DFT results

Crystal  Space group  Case  Method  Largest spin moment on one atom [μB]
AlCrF6(11-20) surface  R-3  5.0 Å thick film  r2SCAN+rVV10  2.393